First-principles data

The reaction O-H* + SiH4 → O-SiH3* + H2 on methylated amorphous SiO2 (a model of SiOCH), with 2.8 Si-CH3 and 1.4 OH per nm² (1.45 nm² cell, gas at 10 Pa) was studied in transition-state theory on HSE06-D3(BJ)//r2SCAN+rVV10 (remark: r2SCAN+rVV10 missed its lab check on sticking probabilities; one patch of a glass that a learned potential made; the slab may have a lower form), where its log10 of net reaction events per site per second at 150 °C, disregarding competing reactions equals -13.5, its log10 of net reaction events per site per second at 250 °C, disregarding competing reactions equals -10.6, its log10 of net reaction events per site per second at 350 °C, disregarding competing reactions equals -8.6 and its log10 of net reaction events per site per second at 450 °C, disregarding competing reactions equals -7.1. Within transition-state theory on r2SCAN+rVV10, the reaction AsH3 → AsH2* + H* on a-HfO₂ with a surface OH coverage of 6.7 per nm² (1.19 nm² slab cell, gas phase at 10 Pa) (remark: this method missed its lab check on sticking probabilities; one patch of a glass that a learned potential made; the product can fall back, so it assumes a further step that takes 1 s; with estimated vibrations) is found to have a log10 of net reaction events per site per second at 150 °C, disregarding competing reactions of -29.0, a log10 of net reaction events per site per second at 250 °C, disregarding competing reactions of -25.7, a log10 of net reaction events per site per second at 350 °C, disregarding competing reactions of -23.5 and a log10 of net reaction events per site per second at 450 °C, disregarding competing reactions of -21.9. Within transition-state theory on optB88-vdW//r2SCAN+rVV10, the reaction O-H* + SiMe(NMe2)3 → O-SiMe(NMe2)2* + HNMe2 (SiMe(NMe2)3 = tris(dimethylamino)(methyl)silane) on a-Al₂O₃ with a surface OH coverage of 7.2 per nm² (1.11 nm² slab cell, gas phase at 10 Pa) (remark: r2SCAN+rVV10 missed its lab check on sticking probabilities; a higher saddle may lie on the way; one patch of a glass that a learned potential made; the slab has a lower form) is found to have a log10 of net reaction events per site per second at 150 °C, disregarding competing reactions of -1.4, a log10 of net reaction events per site per second at 250 °C, disregarding competing reactions of -2.2, a log10 of net reaction events per site per second at 350 °C, disregarding competing reactions of -2.7 and a log10 of net reaction events per site per second at 450 °C, disregarding competing reactions of -3.1. Within transition-state theory on r2SCAN+rVV10, the reaction MoCp2H2 → MoH(C5H5)2* + H* (MoCp2H2 = bis(cyclopentadienyl)dihydridomolybdenum) on clean Cu(111) (0.88 nm² slab cell, gas phase at 10 Pa) (remark: this method missed its lab check on sticking probabilities; assumes that the H is carried off) is found to have a log10 of net reaction events per site per second at 150 °C, disregarding competing reactions of 4.2, a log10 of net reaction events per site per second at 250 °C, disregarding competing reactions of 4.2, a log10 of net reaction events per site per second at 350 °C, disregarding competing reactions of 4.1 and a log10 of net reaction events per site per second at 450 °C, disregarding competing reactions of 4.1.